wurtzite gallium nitride, Mn–Be complex (Mn_{Ga}–Beᵢ), charge +1, Cs symmetry, local vibrational mode: the 2nd highest of 7 | r²SCAN | mode kinetic energy fraction on the defect Be 0.47 | proportion of the vibrational mode's kinetic energy carried by an N neighbour 1.66 Å away from the Be of the defect (greater share of 2 such neighbours) 0.14 | fractional contribution to the mode's kinetic energy from the smaller contributor of 2 nitrogen atoms 1.66 Å from the defect's beryllium 0.13 | squared amplitude of the normalised mass-weighted eigenvector on one N atom at a distance of 1.73 Å from the defect Be 0.02 | angle between the c axis and the displacement of the defect Be atom 88 °